Q: What does GGA-PBE give for Ge2CdZnO4 (Pm) (remark: doubtful)?
A: The hole effective mass (harmonic mean over directions) is 1.378 mₑ.